DFT results

According to DFT-PBE, the (100) facet of YTiSi [P4/nmm, No. 129] (4.0 Å film) has a workfunction of 3.13 eV. At the DFT-PBE level, a (11-20) slab of PdAu (about 7 Å thick ({110} on the underlying cubic axes)) shows a workfunction of 4.91 eV. According to DFT-PBE, the (010) facet of Zr4CN3 [C2/m, No. 12] (4.8 Å film) has a workfunction of 3.36 eV. At the MS2 level, the (001) facet of B20 cobalt monosilicide (4.4 Å film) shows a workfunction of 4.64 eV. As measured, CoSi (P213) has a work function of 4.87 eV (polycrystal).